DFT results

KNa11BiNb3O16 (Cm), (010) surface
functional: r2SCAN
ionisation energy: 4.44 eV